1. the gas-phase dissociation C2F3Br → CFBrCF + F, parent molecule: bromotrifluoroethylene: CCSD(T)//ωB97X-D3(BJ) (remark: not checked against measurements) bond dissociation energy at 0 K 5.38 eV
2. interstitial H near the interface of Hf0.5Zr0.5O2/SiO2 on Si(001), 1.6 Å into the amorphous SiO2 from interface 1, the upper (001) face of Si against SiO2, bonded to 1 Si at charge +1, bonded to 1 Si at charge -1: r2SCAN meta-GGA (remark: one site in one model; shallow levels aren't counted; probably a metastable form; its depth differs with its charge) stable charge with the Fermi level at the VBM of Si 1 e, stable charge with the Fermi level at the CBM of Si -1 e
3. Sn–N bond cleavage in Sn(OH)3-NHSn(OH)3 (a cluster model of an oxidized tin nitride surface) by OH⁻ in aqueous solution, 3 further explicit waters, etchant at 1 mol/L, hydrolysis: r2SCAN-D4/SMD//B3LYP-D4 (remark: this method missed its lab check; includes the metal's uptake of water; the metal may hold too few waters; forms with a further bridge, which can be much lower, were left out) Gibbs energy of the reactant complex relative to the separated reactants (25 °C) -152.3 kJ/mol, Gibbs energy of the transition state relative to the separated reactants (Sn-N breaks, 25 °C) -97.8 kJ/mol, Gibbs energy of the product complex relative to the separated reactants (25 °C) -151.5 kJ/mol
4. Ru (0001), bare, reaction Ru(EtCp)2 → C14H17Ru* + H* (by C-H scission; Ru(EtCp)2 = bis(ethylcyclopentadienyl)ruthenium) at a full inhibitor layer of methanethiol (bound by MeSH → CH3S* + ½ H2; 6.3 per nm²), less one molecule per cell,, 1.57 nm² cell, gas at 10 Pa: transition-state theory on optB88-vdW//r2SCAN+rVV10 (remark: not checked against measurements; assumes that the H is carried off; with estimated vibrations) log10 of the net rate per site in s⁻¹, ignoring competing reactions (150 °C) -3.9, log10 of the net rate per site in s⁻¹, ignoring competing reactions (250 °C) -3.5, log10 of the net rate per site in s⁻¹, ignoring competing reactions (350 °C) -3.1